We ran TASK on interstitial H near the interface of nitrided SiO2 on Si0.75Ge0.25(110) strained to Si (within amorphous SiO2, 5.1 Å off interface 2, attached to 1 O in charge state q = +1, to 1 Si in charge state q = -1) (remark: one site in one model; shallow levels aren't counted; its depth differs with its charge) and found that its equilibrium charge state with E_F = E_VBM of Si0.75Ge0.25 is 1 e and its charge state with the lowest formation energy for E_F at the CBM of Si0.75Ge0.25 is -1 e.
We ran HISS on S on Si's site near the interface of pseudomorphic Si0.75Ge0.25 on Si(001) (at a depth of 3.4 Å in the Si from interface 1) (remark: one site in one model; shallow levels aren't counted) and found that its equilibrium charge state with E_F = E_VBM of Si0.75Ge0.25 is 2 e and its charge state with the lowest formation energy for E_F at the CBM of Si0.75Ge0.25 is 0.00 e.